Computed values

Calculations on VRuF₆ (space group R3̄) with PET-OMat-S (machine-learned potential) (remark: without LO-TO splitting) yield a highest-frequency Γ mode without LO–TO splitting of 567 cm⁻¹.
With r2SCAN, we obtain for Ac2Lu2Te5S (space group Cm) (-0.8% biaxial strain in the (010) plane) (remark: without LO-TO splitting) a highest-frequency Γ mode without LO–TO splitting of 213 cm⁻¹.